Calculated properties

[HSE06] Ca2RaAs2(10-11) slab (P-3m1, no. 164), 11.2 Å thick layer: calculated smallest direct gap = 2.046 eV
[WC] NaBaSrO6I (F-43m) (remark: doubtful: the cell and its end members may not have kept one structure): energy of mixing from NaBa2O6I and NaSr2O6I in the Fm-3m structure = 5.605 meV/atom
[PBEsol] PtSrSb (P-6m2, no. 187): formation energy = -0.92 eV/atom
[r2SCAN] GaCoFeSi (F-43m, no. 216): elastic constant C44 = 117.2 GPa, Poisson's ratio (Hill average) = 0.304, longitudinal speed of sound in a polycrystal = 6.812 km/s, transverse speed of sound in a polycrystal = 3.613 km/s, elastic Debye temperature = 543.4 K